{"compound": "Sn₃Y₄Si₅", "space_group": "C2", "method": "PET-OMAD-S (machine-learned potential)", "remark": "doubtful: the cell and its end members may not have kept one structure", "energy of mixing ΔE_mix (reference states: YSi₂ and YSn₂, both in space group I41/amd) [meV atom⁻¹]": 68.39}